DFT results

tetragonal USbS in P4/nmm by PBEsol → net moment 0.84 μB/atom
monoclinic ZnPt3Ti2(100) in C2/m, slab thickness = 12.3 Å by LDA → net moment 0.00 μB/atom